bare Mo(110) versus amorphous Ta2O5 with 4.7 OH per nm², initial uptake of MoO2Cl2 with no inhibitor, precursor at 10 Pa by transition-state theory on rev-vdW-DF2//r²SCAN+rVV10 (no better than guessing on published processes) (remark: this method missed its lab check on sticking probabilities; first steps on ideal surfaces, not a film's selectivity; one patch of a glass that a learned potential made; the slab has a lower form; this approach missed its lab check on selectivity; uptake on Mo(110) may be too high; uptake on Ta2O5 may be too high) → log10 of the uptake selectivity for Mo(110) over Ta2O5 (ratio of rates) at 250 °C 0.0, log10 of the uptake selectivity for Mo(110) over Ta2O5 (ratio of rates) at 400 °C 0.0, log10 of the uptake selectivity for Mo(110) over Ta2O5 (ratio of rates) at 550 °C 0.3